Calculated properties

HSE06 on r2SCAN geometries predicts that an O atom (neighbours Ga at 1.84 Å (which has 4 O), Ga at 1.97 Å (5 O), In at 2.28 Å (5 O), In at 2.45 Å (6 O); 2.19 Å from the defect) at an O vacancy (charge +1; the missing O was bonded to 1 In, 1 Ga and 1 Zn; nearest metals In at 1.9 Å, Zn at 2.1 Å, Ga at 2.3 Å, In at 3.0 Å and In at 3.4 Å) in amorphous InGaZnO4 (remark: a learned potential made the glass; it may ionize in a larger cell; this form is never the stable one in HSE06) has an atomic s spin population ρ_s in the PAW sphere of 0.014 electrons and a p contribution to the atom's net spin in its projector augmented-wave (PAW) sphere of 0.063 electrons.